Calculated properties

| formula | case | theory | remark | result |
|---|---|---|---|---|
| gas-phase reaction Y(EtCp)3 + NH3 → Y(EtCp)2(NH2) + EtCpH | - | PBE0-D3(BJ) | - | modulus of the imaginary harmonic frequency of the transition structure 737 cm^-1; transition-state N-H bond length (bond being broken) 1.561 angstrom; transition-state Y-C bond length (bond being broken) 3.658 angstrom; transition-state C-H bond length (bond being formed) 1.262 angstrom; transition-state Y-N bond length (bond being formed) 2.268 angstrom |
| a-SiO$_{2}$, 1.4 free OH per square nanometre | top Si atom (originally bonded to 4 O) carrying 1 acac (the surface has 1 H on its O atoms), lateral cell area of 1.45 nm² | r2SCAN+rVV10 | one patch of a glass that a learned potential made; the site is in a strained three-membered ring; the surface is metastable, as it has a lower form | Bader atomic charge of Si 3.35 e; net Bader charge of all ligands -0.81 e; Δz of the Si atom (positive outward) -0.31 angstrom; smallest bond length linking the silicon atom to the surface 1.60 angstrom; number of unbroken bonds between the Si atom and the surface 2 |
| gas-phase reaction PF3 + NH3 → PF2(NH2) + HF | - | ωB97M-V//PBE0-D3(BJ) | not checked against measurements | enthalpy of reaction at 298 K 49.3 kJ/mol; G(products) − G(reactants) at 298 K and 1 bar 47 kJ/mol; G(products) − G(reactants) at 500 K and 1 bar 45 kJ/mol; G(products) − G(reactants) at 700 K and 1 bar 42 kJ/mol |
| Si adatom overlayer on Ni(111) | simulation cell of 0.85 nm² in the surface plane | optB88-vdW//rev-vdW-DF2 | not checked against measurements; lies above a mixture of thinner and denser layers in rev-vdW-DF2 | average formation energy per adsorbate with respect to SiH$_{4}$ and H$_{2}$ gases, 4.7 adsorbates/nm² -0.80 eV; average formation energy per adsorbate with respect to SiH$_{4}$ and H$_{2}$ gases, 7.1 adsorbates/nm² -0.80 eV; average formation energy per adsorbate with respect to SiH$_{4}$ and H$_{2}$ gases, 9.4 adsorbates/nm² -0.82 eV |